DFT results

r2SCAN ΔSCF on r2SCAN+rVV10 geometries predicts that a C atom (in C9H17HfN2O3; bonded to 3 H and N; one of 4 alike) of the adsorbed product of the step O-Hf(C5H5)(NMe2)2* + O3 → O-Hf(NMe2)2(C5H5O3)* (earlier: HfCp(NMe2)3 binds at O-H and loses NMe2 as HNMe2) on HfO2(-111) (monoclinic, hydroxylated, 2.3 terminal OH nm⁻² + 2.3 bridging OH nm⁻²) (adsorbate coverage of 0.76 per nm²) (remark: not checked against measurements; the product may have lower forms) has a shift in C 1s core-electron binding energy (CEBE) from C coordinated to 3 H and one N in an isolated HfCp(NMe2)3 molecule of -0.70 eV, an initial-state contribution to the C 1s core-level shift relative to C bonded to 3 H and N in gas-phase HfCp(NMe2)3 of 0.43 eV and a C 1s final-state shift with respect to C bonded to 3 H and N in the free HfCp(NMe2)3 molecule of -1.13 eV.

r2SCAN ΔSCF on r2SCAN+rVV10 geometries gives a C atom (bonded to 2 C and O, and to Si of the surface) of intact adsorbed acetylacetone (enol) on bare, unpassivated NiSi(010) (space group No. 62, Pnma setting, b shortest) (adsorbate coverage of 0.89 per nm²) (remark: not checked against measurements; the thin slab distorts; the surface is metastable, as it has a lower form) a core-level C 1s binding-energy shift (relative to C bonded to O and 2 C in gaseous Hacac, 1.25, 1.43 and 1.50 Å from its heavy neighbours, after adding the adsorbate-free surface's work function) of -2.04 eV, an initial-state part of the C 1s shift (relative to C bonded to O and 2 C in gaseous Hacac, 1.25, 1.43 and 1.50 Å from its heavy neighbours, after adding the adsorbate-free surface's work function) of 0.82 eV and a final-state (screening) part of the C 1s shift (relative to C bonded to O and 2 C in gaseous Hacac, 1.25, 1.43 and 1.50 Å from its heavy neighbours, after adding the adsorbate-free surface's work function) of -2.86 eV.

RPBE ΔSCF on r2SCAN+rVV10 geometries predicts that a C atom (bonded to H, O and 2 C) of intact adsorbed iPrOH on pristine CoSi2(111) terminated by a complete Si–Co–Si triple layer (adsorbate coverage of 0.91 per nm²) (remark: not checked against measurements) has a core-level C 1s binding-energy shift (relative to C bonded to H, O and 2 C in gaseous iPrOH, after adding the adsorbate-free surface's work function) of -0.32 eV.

r2SCAN ΔSCF predicts that interstitial C in α-alumina (charge 0, atom: C with 1 O at 1.31 Å and 2 Al at 1.91 to 1.96 Å, part of the defect) (remark: such values missed their lab check; less sure, as charge may have moved towards the hole) has a C 1s core-level shift with respect to C_Al in the +1 charge state of -7.28 eV and a C 1s XPS shift due to final-state effects (referenced to carbon substituting for aluminum in the +1 charge state) of -0.20 eV.

HSE06 ΔSCF gives a C atom (bonded to 1 H at 1.11 Å and 3 Si at 1.82 to 1.86 Å; bonded to the added H; 1.4 Å into the 4H-SiC from the interface at the Si face (0001) of 4H-SiC) at a regular C-C bond with added H (charge 0; spin moment 1 μB; 1.0 Å into the 4H-SiC from the interface at the Si face (0001) of 4H-SiC) in a stack of 4H-SiC with SiO2 films on its polar faces (model 4) (remark: atoms' shifts narrowly missed their lab check; one small model of the interface; the mean of any spin-split line; the passivant doesn't stay bonded at the defect; the named bond stays whole, and another breaks) a ΔEB(C 1s) relative to the same atom in the defect-free system of -1.02 eV.

r2SCAN ΔSCF on r2SCAN+rVV10 geometries gives a C atom (bonded to 4 C) of intact adsorbed tBuCOOH on dried amorphous SiO2, with strained, exposed Si and 1.4 free OH per nm² (coverage 0.69 per nm²) (remark: not checked against measurements; one small patch, and a learned potential made the glass; the surface is metastable, as it has a lower form; at best metastable, as a reacted form is lower) a core-level C 1s binding-energy shift (relative to C bonded to 4 C in gaseous tBuCOOH) of 0.74 eV, an initial-state part of the C 1s shift (relative to C bonded to 4 C in gaseous tBuCOOH) of 1.38 eV and a final-state (screening) part of the C 1s shift (relative to C bonded to 4 C in gaseous tBuCOOH) of -0.64 eV.

PBEsol ΔSCF on r2SCAN+rVV10 geometries gives a C atom (in C2H6N; bonded to 3 H and N; one of 4 alike) of the adsorbed product of the step Ti(NMe2)3* → Ti(NMe2)2* + NMe2* (earlier: Ti(NMe2)4 dissociates at its bond to NMe2) on pristine ruthenium (0001) substrate (adsorbate coverage of 0.99 per nm²) (remark: not checked against measurements; the product may have lower forms) a ΔEB(C 1s) vs. gas-phase Ti[N(CH3)2]4 (C bonded to 3 H and N) after adding Φ of the adsorbate-free surface to the Fermi-referenced EB of -0.38 eV.

r2SCAN ΔSCF on r2SCAN+rVV10 geometries gives a C atom (bonded to N, and to 3 Cu of the surface) of intact adsorbed CN on pristine copper (111) substrate (adsorbate coverage of 1.14 per nm²) (remark: not checked against measurements) a carbon 1s core-electron binding energy shift (ΔCEBE) from C bonded to 4 H in gaseous CH4, after addition of the work function of the surface without adsorbate of -2.00 eV, an initial-state C 1s CLS vs C bonded to 4 H in CH4(g), after adding Φ of the adsorbate-free surface of 1.65 eV and a core-hole relaxation component of the carbon 1s binding energy shift relative to C bonded to 4 H in an isolated CH4 molecule, vacuum-aligned by adding the work function of the adsorbate-free slab of -3.65 eV.

PBEsol ΔSCF on r2SCAN+rVV10 geometries predicts that a C atom (in CH2O; bonded to 2 H and O, and to 2 Mo of the surface) of the adsorbed product of the step OMe* → H2C=O* + H* (earlier: OMe is adsorbed alone) on pristine molybdenum (110) substrate (adsorbate coverage of 0.89 per nm²) (remark: not checked against measurements; the product may have lower forms) has a core-level C 1s binding-energy shift (relative to C bonded to 3 H and O in gaseous MeOH, after adding the adsorbate-free surface's work function) of -2.34 eV.

r2SCAN ΔSCF on r2SCAN+rVV10 geometries predicts that a C atom (bonded to 2 H, N and C; C-N 1.46 Å, C-C 1.52 Å) of intact adsorbed SiH3(NEt2) on clean RuAl(110) (adsorbate coverage of 1.00 per nm²) (remark: not checked against measurements; at best metastable, as a reacted form is lower) has a core-level C 1s binding-energy shift (relative to C bonded to 2 H, N and C in gaseous SiH3(NEt2), after adding the adsorbate-free surface's work function) of -1.03 eV, an initial-state part of the C 1s shift (relative to C bonded to 2 H, N and C in gaseous SiH3(NEt2), after adding the adsorbate-free surface's work function) of 0.95 eV and a final-state (screening) part of the C 1s shift (relative to C bonded to 2 H, N and C in gaseous SiH3(NEt2), after adding the adsorbate-free surface's work function) of -1.98 eV.

r2SCAN ΔSCF on r2SCAN+rVV10 geometries gives a C atom (in C5HF6O2; bonded to 3 F and C; one of 2 alike) of reacted hexafluoroacetylacetone (enol) (split into C5HF6O2 (on Zr) and H (on O)) on bare (-111) surface of monoclinic ZrO2 (adsorbate coverage of 0.75 per nm²) (remark: not checked against measurements; other products may be lower) a C 1s photoelectron binding-energy shift ΔEb measured from the C of a free hexafluoroacetylacetone (Hhfac) molecule that is bonded to 3 F and C at heavy-atom distances of 1.34, 1.34, 1.34 and 1.52 Å of -1.38 eV, an initial-state part of the C 1s shift (relative to C bonded to 3 F and C in gaseous Hhfac, 1.34, 1.34, 1.34 and 1.52 Å from its heavy neighbours) of -0.16 eV and a final-state (screening) part of the C 1s shift (relative to C bonded to 3 F and C in gaseous Hhfac, 1.34, 1.34, 1.34 and 1.52 Å from its heavy neighbours) of -1.22 eV.

PBEsol ΔSCF on r2SCAN geometries predicts that a substitutional Zn impurity at the Si site in 4H-silicon carbide (space group P63mc) (4H polytype, charge -2, on the Si site with 4 C at 1.89 to 1.90 Å, atom: C with 3 Si at 1.82 Å and 1 Zn at 2.03 Å, 2.0 Å from the defect) (remark: such values missed their lab check) has a C 1s core-level shift relative to the same site in the perfect crystal of -1.67 eV and a C 1s core-level shift with respect to the site-averaged pristine bulk value of -1.65 eV.